Simulation summary

formula & symmetry & system & functional & remark & result & lab value \\
\hline
tetragonal ordered CdS$_{0.25}$Se$_{0.75}$ & No. 115 & - & DSH & - & theoretical lowest direct bandgap 2.072 eV & - \\
trigonal HgBr$_2$ & No. 156 & - & rVV10 & - & ΔE$_f$ -0.67 eV per atom & HgBr2 (Cmc21): formation enthalpy -169 kJ/mol, or -0.584 eV/atom (298 K) \\
orthorhombic HfNb$_2$ & No. 63 & - & PBEsol & - & density of electronic states g(E) within roughly 0.2 eV on either side of the Fermi level 1.345 states/eV per atom & - \\
FeCd2Ag & P4/mmm & +1% biaxial strain in the (001) plane & r2SCAN-L & - & volume per atom 17.8 Å3/atom & - \\
orthorhombic RbZnAuS$_2$ & No. 67 & - & MACE-MPA-0 (machine-learned potential) & - & bulk elastic modulus 22 GPa & - \\
rhombohedral HfNbC & No. 160 & on the lattice of TiNbC & r2SCAN & - & theoretical band-gap energy 0.00 eV & - \\
trigonal BaIrRhO$_6$ & No. 149 & - & r2SCAN & doubtful & minimum first-shell distance around Ir 1.928 angstrom; distance from Ir to its farthest first-shell neighbor 1.928 angstrom & - \\
tetragonal CdS & No. 136 & -3.6% uniaxial strain along [110] & Stillinger-Weber (force field) & - & total energy per atom referenced to zero strain 13.23 meV atom⁻¹; applied uniaxial stress (σ > 0 for tension) -4.402 GPa & - \\
orthorhombic InAl$_4$SbAs$_4$ & No. 44 & +0.5% biaxial strain in the (001) plane & r2SCAN & - & static k value 11.5 & - \\
rhombohedral Zr$_2$CrFe$_3$ & No. 166 & - & PET-OMat-S (machine-learned potential) & not the ground state; without LO-TO splitting & highest-frequency Γ mode without LO–TO splitting 321 1/cm & - \\
trigonal ordered In$_{0.5}$Al$_{0.5}$N & No. 156 & - & r2SCAN0 & - & theoretical band-gap energy 3.10 eV & In0.5Al0.5N (alloy, wurtzite, P63mc): optical gap 2.56 eV (film, sputtered on sapphire, degenerate n-type 10^20-10^21 cm-3, Burstein-Moss shifted) \\
rhombohedral Sn$_3$Ge$_4$S$_3$Se$_4$ & No. 160 & - & SevenNet-l3i5 (machine-learned potential) & - & softest optical mode frequency at q = 0 (negative if unstable) 23.85 1/cm & - \\
tetragonal Lu$_4$N$_3$ & No. 139 & - & vdW-DF2 & - & ΔE$_f$ -1.50 eV per atom & - \\
trigonal BaRhSbO$_6$ & No. 149 & - & SevenNet-0+D3(BJ) (machine-learned potential) & - & elastic stiffness c44 30.82 GPa; VRH Poisson's ratio 0.349; polycrystalline P-wave velocity 4.755 km/s; transverse elastic wave velocity in the polycrystal 2.287 km/s; θ$_D$ from the mean sound velocity 306.2 K & - \\
orthorhombic BaIn$_2$ & No. 74 & -1.5% biaxial strain in the (001) plane & HSE06 & - & softest optical mode frequency at q = 0 (negative if unstable) 61.84 1/cm & - \\
tetragonal Ag$_2$CdVTe$_4$ & No. 121 & - & PBEsol & without LO-TO splitting & highest-frequency Γ mode without LO–TO splitting 275 1/cm & - \\
rhombohedral Ba$_3$La$_4$O$_9$ & No. 146 & - & HSE06 & - & theoretical band-gap energy 4.38 eV & - \\
trigonal KInMoWO$_8$ & No. 156 & - & PET-OMat-S (machine-learned potential) & - & bulk elastic modulus 31 GPa & - \\
monoclinic RhNiAl$_2$ & No. 8 & - & r2SCAN & - & mean distance between the rhodium site and the 13 closest atoms 2.685 angstrom & - \\
CuInSn & P42/mmc & - & r2SCAN & - & volume per atom 21.3 Å3/atom & - \\
Nb5Cr & Cmmm & at 15 GPa & r2SCAN & - & a-axis lattice constant 4.575 angstrom; lattice constant b 13.08 angstrom; unit-cell edge length c 3.162 angstrom; density ρ 9.062 g/cm³; mean distance to the closest neighbouring atom 2.637 angstrom; minimum first-shell distance around Cr 2.594 angstrom & - \\
tetragonal Mg$_3$Cu$_2$In & No. 123 & -1.5% biaxial strain in the (001) plane & HSE06 & doubtful: this method may have relaxed the cell to another structure than the given one & total energy per atom referenced to zero strain 2.373 meV atom⁻¹; half-trace of the in-plane stress tensor (compression negative) -1.093 GPa & - \\
FeAl2 & Fddd & - & B3PW91 & - & theoretical band-gap energy 1.21 eV & - \\
tetragonal BaSrGa$_2$Ge$_2$ & No. 99 & - & LDA & - & volume per atom 25.7 Å3/atom & - \\
hexagonal NbVP & No. 189 & - & HSE06 & - & density of electronic states g(E) within roughly 0.2 eV on either side of the Fermi level 0.332 states/eV per atom & - \\
delafossite CuAlO$_2$ & No. 166 & -2% uniaxial strain along [0001] & CAM-B3LYP & - & theoretical band-gap energy 6.97 eV & - \\
Ag2CaSiSSe3 & Cm & - & r2SCAN & - & softest optical mode frequency at q = 0 (negative if unstable) 17.58 1/cm & - \\
rhombohedral BaAuCuZn & No. 160 & - & PBEsol+SOC & doubtful: it includes the strain energy of another functional's geometry & ΔE$_f$ -0.33 eV per atom & - \\
tetragonal Hg$_2$GeTe$_4$ & No. 82 & - & PBEsol & - & volume per atom 31.8 Å3/atom & - \\
chalcopyrite BeGeAs$_2$ & - & - & evGW0@r2SCAN & - & theoretical lowest direct bandgap 1.752 eV & - \\
rhombohedral ordered PbS$_{0.4}$Se$_{0.6}$ & No. 160 & - & LDA & - & ΔE$_f$ -0.31 eV per atom & - \\
ErFe2Si2 & I4/mmm & -2% biaxial strain in the (001) plane & PBEsol+DMFT & - & largest long-lived d-shell local moment in the paramagnetic state 0.486 μB; max. d-shell μ$_{inst}$ 1.747 μB; mass enhancement factor 1.535 & - \\